ordered Mg0.5Cd0.5Se (space group Pmn21), (110) face, thickness t = 7.6 Å; r2SCAN (remark: doubtful: it includes the strain energy of another functional's geometry); E_surf: 0.81 J/m^2